First-principles data

At the r2SCAN+rVV10 level, the band of the Si-O stretch of O bonded to Hf and Si (mixed with the bend of OH bonded to Hf and Si; Si-O stretch of OH bonded to Si; the lower in wavenumber of 2 such; one mode per cell) at the reacting site before the step O-H* + (O)2HfCl2* → (O)3HfCl* + HCl (earlier: HfCl4 binds at O-H and loses Cl as HCl, then the grafted group loses Cl as HCl to another O-H) on amorphous SiO2 with a surface OH density of 4.1 nm⁻² (1.5 nm² supercell) (remark: not checked against measurements; one small patch, and a learned potential made the glass) shows an IR intensity per cell with the field normal to the surface of 13 km/mol.